Compound	Symmetry	System	Method	Defect formation energy [eV]
CoAl5	P2/m	neutral missing Al atom (v_{Al}) (next to 8 Al and 4 Co), 36-site supercell, μ_Al at the Al-rich limit	PET-OMat-S (machine-learned potential)	0.4
Ba2CaWO6	I4/m	neutral missing Ca atom (v_{Ca}), 40-atom host supercell, chemical potentials taken from the elemental phases	PBEsol	9.4
Mg4SeTe3	P3m1	neutral Mg vacancy (site 3 of 4), under -1% of biaxial strain in the (0001) plane (on the ordered crystal's own axes), 32-atom cell, from the pure elements	LDA	4.7
ordered W0.5Mo0.5N	P6_3/mmc	neutral missing N atom (v_{N}), 32-atom host supercell, chemical potentials taken from the elemental phases	PBEsol	1.4